Calculated properties

Au4Li3 (Immm) by DFT-PBEsol -> lowest optical phonon at the zone centre (negative if imaginary) 36.36 cm⁻¹